(100) ScF3 at the fivefold site, ligand transfer F* + Si(CH3)3(NMe2) → NMe2* + SiF(CH3)3, which hands NMe2 to a top Sc atom (originally bonded to 5 F), 1.62 nm² supercell / RPBE//r²SCAN+rVV10 (remark: not checked against measurements; the product has a lower form) / reaction energy (from the separated reactants to the separated products) 0.93 eV / desorption energy of the gaseous product 0.18 eV
a single Ag adatom on Mo(211) / transition-state theory on r²SCAN+rVV10 (remark: this method missed its lab check on barriers; the slab's magnetism may be an artefact) / rate per path of hopping in the second easiest direction (25 °C) 0.0022 s⁻¹ / rate per path of hopping in the second easiest direction (100 °C) 2.1 s⁻¹ / rate per path of hopping in the second easiest direction (250 °C) 5400 s⁻¹ / rate per path of hopping in the second easiest direction (400 °C) 410000 s⁻¹
the aqueous conversion of [Cu(NO3)3]²⁻ (distorted trigonal planar, singlet, ligand bound by 3 O) to [Cu(NO3)3(H2O)]²⁻ (tetrahedral, singlet, ligand bound by 3 O), balanced by liquid water; ligand, in any protonation state: nitrate / ωB97M-V/SMD//B3LYP-D4 with no outer waters (remark: not checked against measurements) / standard Gibbs energy change at 25 °C 7.1 kJ/mol
Ir(111), with a quarter layer of O in fcc hollows (2×2), In atom (bonded to 3 Cl, and to 3 Ir of the surface) of intact adsorbed InCl3, coverage 0.98 per nm² / RPBE ΔSCF on r²SCAN+rVV10 geometries (remark: its lab check passed, but had no case like this; partly dissociated, with a bond stretched by over 18%; its calibration, in a metal, may not carry over) / core-level In 3d5/2 binding energy (from the Fermi level, calibrated to one measured line) 444.11 eV
elementary step CO* → C* + O* on RuAl(110) (Al/Ru-terminated) / optB88-vdW//rev-vdW-DF2 (remark: not checked against measurements) / reaction energy (each species adsorbed separately) 0.01 eV
sinoite (N2OSi2), oxygen-on-nitrogen antisite defect next to boron at the silicon position (ON–BSi), charge +1, spin 1/2, about C1 symmetry, nucleus: O with 2 Si at 1.61 to 1.66 Å, 2.73 Å from the atom with the most spin / HSE06 / principal ¹⁷O hyperfine value (smallest in size) -4.64 MHz / principal ¹⁷O hyperfine value (middle in size) -4.68 MHz / principal ¹⁷O hyperfine value (largest in size) -16.6 MHz / core-polarization part of the isotropic ¹⁷O hyperfine coupling 2.97 MHz
a free-standing (110) film of 6 cation layers cut from rutile (P42/mnm) TiO2, 2×1 cell, bare, doped with 2 Ga for Ti and 1 O vacancy per 38 Å² cell, dopants in the middle layers / one-shot HSE06 on r²SCAN+rVV10 orbitals and geometries (remark: not checked against measurements; one-shot gaps come out too wide in this compound; the k-mesh can miss a band edge) / electron affinity (face with the higher vacuum level) 4.82 eV / electron affinity (face with the lower vacuum level) 4.45 eV / calculated band gap (counting any surface states) 3.6 eV
V2AlC in P63/mmc, B trapped at a vacancy of V, B next to 3 C / r2SCAN (remark: rough, from a coarse k-mesh) / relaxation volume -1.0 Å³
O2Si (10-10) surface in P3_121, α-quartz structure, 17.0 Å slab, relaxed in the 1×1 cell, a corrugated cut whose sides interlock by 1.15 Å, with O outermost on both sides, on one of the slab's two faces, for the O atom 1.23 Å below the outermost atom / r2SCAN (remark: the slab may have begun to change phase, so it may depend on the thickness; may depend on the slab's thickness) / outward displacement from the bulk site 0.96 Å / lateral displacement from the bulk site 0.96 Å / Bader charge -1.63 e / shortest O-Si distance 1.611 Å
the aqueous cleavage of the Si-C bond of Si(OH)2F-CH2SiH3 (a cluster model of SiC or SiCO) by OH⁻ with N(CH3)4⁺, 3 further explicit waters, etchant at 1 mol/L, its parts already together, associative path / PBE0-D3(BJ)/SMD//B3LYP-D4 (remark: this method missed its lab check) / Gibbs energy barrier at 25 °C (largest rise from the reactants or any minimum reached first) 118.5 kJ/mol / log10 of the Eyring rate per bond in s⁻¹ (25 °C, 1 mol/L of preassociated etchant) -8.0
amorphous In-Ga mixed oxide with a molar In-to-Ga ratio of 1:5, O atom (bonded to 1 In and 2 Ga at 1.84 to 2.05 Å), defect-free, melt-quenched sample 5 / r²SCAN with semicore states (remark: such values missed their lab check; a learned potential made the glass) / quadrupole coupling C_Q of ¹⁷O 5.45 MHz
Ga2O3 in the amorphous phase, O atom (bonded to 3 Ga; 2.79 Å from the defect) at interstitial H (charge +1; as a hydroxyl; nearest metals Ga at 2.5 Å, Ga at 2.5 Å, Ga at 2.8 Å, Ga at 2.9 Å and Ga at 3.2 Å) / LAK on r²SCAN geometries (remark: such values missed their lab check; a learned potential made the glass; includes a lasting rearrangement of the glass) / quadrupole coupling C_Q of ¹⁷O 4.46 MHz
SiH4* → SiH3* + H* on tetragonal MoSi2(112), Si-terminated, 9.7 CO nm⁻² precoverage, supercell area of 1.24 nm² / RPBE//rev-vdW-DF2 (remark: the surface itself rearranges; an adsorbed state may be short-lived; the layer has a lower arrangement that the search missed; may include a further rebuilding of the surface; the reactant is unbound in this method, so this means little; the top lies below the separated reactants or products) / activation barrier from the adsorbed reactant 1.39 eV
m-HfO2, oxygen vacancy defect next to carbon at the oxygen position (VO–CO), on O bonded to 4 Hf at 2.20 Å on average and O bonded to 3 Hf at 2.08 Å on average, magnetization 1 μB per cell at charge +3 and 0 μB per cell at charge +2, not the lowest-energy form at charge +3 / HSE06 (remark: it has rearranged away from the named sites; one charge is never the lowest (negative U); the host also self-traps holes; such barriers missed their lab check, and real ones can be far lower) / classical capture barrier from the configuration-coordinate curves (hole capture at charge +2) 0.26 eV / Marcus capture barrier (hole capture at charge +2) 0.23 eV
amorphous In-Zn mixed oxide with a molar In-to-Zn ratio of 2:1, In atom (bonded to 5 O at 2.10 to 2.23 Å), defect-free, melt-quenched sample 8 / r²SCAN with semicore states (remark: such values missed their lab check, which had only other elements; a learned potential made the glass) / quadrupole coupling C_Q of ¹¹⁵In 305 MHz
S vacancy plus F close to the interface between amorphous HfO2 and a WS2 monolayer, interface 1, 1.5 Å deep in the monolayer WS2 / HISS (remark: one site in one model; one charge is only metastable; includes a wider rearrangement of the stack; its depth differs with its charge; the same calculation in HSE06 missed its lab check) / transition level above valence band of monolayer WS2 (-2/-3) 2.27 eV